Calculated properties

A recoiling Al atom in AlSb [No. 216] (bonded to 4 Sb, 144-atom cell at 0 K, kicked along [-1 -0.72 0.65], 11° from pointing at a bonded neighbour, on a line that passes 0.5 Å from the Sb atom 2.6 Å ahead) was studied in r2SCAN molecular dynamics, where its peak displacement of the struck atom (18.8 eV recoil) equals 5.82 Å and its peak displacement of the struck atom (20.6 eV recoil) equals 5.78 Å.

A recoiling B atom in BN (hexagonal BN structure, bonded to 3 N, 192-atom cell at 0 K, at r2SCAN+rVV10's lattice, kicked along [0.82 0.18 -1 0.92], 69° from pointing at a bonded neighbour, on a line that passes 0.7 Å from the B atom 4.3 Å ahead) was studied in r2SCAN molecular dynamics, where its peak displacement of the struck atom (11.9 eV recoil) equals 1.49 Å, its peak displacement of the struck atom (14.3 eV recoil) equals 1.74 Å, its peak displacement of the struck atom (17.2 eV recoil) equals 2.09 Å, its peak displacement of the struck atom (18.8 eV recoil) equals 2.31 Å, its peak displacement of the struck atom (20.6 eV recoil) equals 2.60 Å and its peak displacement of the struck atom (22.6 eV recoil) equals 2.92 Å.